Calculated properties

ZnMgSr (space group P$\bar{6}$m2), (11$\bar{2}$0)-oriented surface, 7.2 Å film; HSE06; electron work function: 3.0 eV